First-principles data

[DD-PBE0] Cl_i in a melt-quenched a-InGaZnO4 model, dT/dt = -3 K/ps during the quench, at a site hosting a chloride anion at q = -1, Cl coordinated to two Zn (2.29 Å, 2.46 Å), EF = EC, ½Cl2 reference (remark: a learned potential made the glass; not checked against measurements; one site in one model): E^f (q = -1) = -1.40 eV
[rev-vdW-DF2] MoO2(CH3C(O)CHC(CH2)O)(acac) adsorbed on Mo(321), acac: acetylacetonate (remark: this method missed its lab check): E_f (vs. Mo(s), CH4(g), H2O(g), H2(g)) = 2.39 eV
[rev-vdW-DF2] SiN(C(CH3)(NCH3))(CH3) on Ir(111) (remark: this method missed its lab check): formation energy referenced to gas-phase CH4, NH3, SiH4 and H2 = 1.41 eV
[RPBE//rev-vdW-DF2] atomic O adsorbed on Ru(0001) precovered with 1.3 dmbd per nm², 1.59 nm² cell, dmbd: 2,3-dimethylbutadiene (remark: the same calculation in rev-vdW-DF2 missed its lab check on clean surfaces): energy of formation from H2O(g) and H2(g) = -0.25 eV
[r²SCAN+rVV10//rev-vdW-DF2] MoH2(cyclo[CCHCHCHCH])Cp adsorbed on Si-terminated Mo5Si3(110) (remark: the same calculation in rev-vdW-DF2 missed its lab check): formation energy w.r.t. Mo(s) + CH4(g) + H2(g) = 11.17 eV
[HISS] N on O's site in amorphous In-Ga-Zn oxide (In:Ga:Zn = 10:1:1), at an O site originally bonded to In at 2.09 Å, In at 2.15 Å, In at 2.26 Å, In at 2.42 Å, Fermi level at the conduction band minimum, against ½N2 and ½O2 (remark: a learned potential made the glass; not checked against measurements, and a related check on crystals missed; one site in one model): E^f (q = -1) = 3.84 eV
[rev-vdW-DF2] MoCl surface species on tetragonal MoSi2(110) with Mo and Si in the outermost layer (remark: this method missed its lab check): formation energy w.r.t. Mo(s) + HCl(g) + H2(g) = -0.24 eV
[r2SCAN meta-GGA] an O vacancy in amorphous In-Ga oxide (In:Ga = 3:1), mean over sites, Fermi level at the conduction band minimum, against ½O2 (remark: a learned potential made the glass; not checked against measurements): E^f (q = +2) = 2.49 eV
[r²SCAN+rVV10//rev-vdW-DF2] CH2CCHC adsorbed on Rh(111) (remark: the same calculation in rev-vdW-DF2 missed its lab check; the slab's lower magnetic state isn't used): energy of formation from CH4(g) and H2(g) = 4.16 eV
[optB88-vdW//rev-vdW-DF2] surface-bound CHCHCHCHCCH on PtSi (011) in the b < a < c axis setting, Si-terminated (remark: the same calculation in rev-vdW-DF2 missed its lab check): energy of formation from CH4(g) and H2(g) = 6.55 eV
[HISS] oxygen vacancy near the a-Al2O3/a-InGa3Zn2O8 interface, z = 1.2 Å into a-Al2O3 (z = 0 at interface 2), bonding neighbors: 3 Al, EF = 0 at the a-InGa3Zn2O8 VBM, O2 molecules as chemical potential reference (remark: one site in one model; not checked against measurements): defect formation energy E_f for q = 0 = 6.84 eV
[RPBE//rev-vdW-DF2] CH3N(C)CH2C(CH)O adsorbed on Ni(111) (remark: the same calculation in rev-vdW-DF2 missed its lab check): formation energy referenced to gas-phase CH4, NH3, H2O and H2 = 8.09 eV
[r²SCAN+rVV10//rev-vdW-DF2] SiCl2SiCl3 adsorbed on Si-terminated Mo3Si(110) (remark: the same calculation in rev-vdW-DF2 missed its lab check): formation energy E_f with respect to gaseous HCl, SiH4 and H2 = -5.78 eV
[RPBE//rev-vdW-DF2] SiH2I* on Ni/Si-terminated NiSi(111) (remark: the same calculation in rev-vdW-DF2 missed its lab check): formation energy E_f with respect to gaseous SiH4, HI and H2 = -1.16 eV
[RPBE//rev-vdW-DF2] adsorbed Ti(CH3CH(CH2)CH3)F3 on the aluminum-terminated (110) surface of Al3Ti (remark: the same calculation in rev-vdW-DF2 missed its lab check): E_f (vs. Ti(s), CH4(g), HF(g), H2(g)) = -1.95 eV
[rev-vdW-DF2] Ti(N(CH3)2)2(HCl)(NH2)Cl adsorbed on N/Ti-terminated TiN(100) (remark: this method missed its lab check): formation energy relative to Ti(s), CH4(g), NH3(g), HCl(g) and H2(g) = -2.82 eV